Calculated properties

formula & space group & system & method & result \\
\hline
Ag7In2Mg3 (116) surface & I4/mmm & - & r2SCAN & surface energy γ 0.9 J/m^2 \\
zinc-blende GeSn (311) surface & - & - & RPBE & surface energy γ 0.7 J/m^2 \\
CuPd3Sc4 & P4/mmm & - & r2SCAN & bulk modulus B 115 GPa \\
In16S48Sc15V & P1 & - & LDA & mean atomic volume 22 Å³ per atom \\
LiPd3 (111) surface & Pm-3m & slab: large & BEEF-vdW, on RPBE's structures & OH adsorption energy (BEEF-vdW) -0.08 eV \\
C3Ti5V & C2/m & - & r2SCAN & largest atom-resolved magnetic moment 0.05 μ_B; Js 0.03 T; Fermi-level spin polarization magnitude 29 % \\
B2 CoSi (110) surface & - & - & r2SCAN & surface energy γ 1.0 J/m^2 \\
PdGeS3 & C2/m & - & r2SCAN & ion-clamped dielectric constant (r²SCAN) 7.20 \\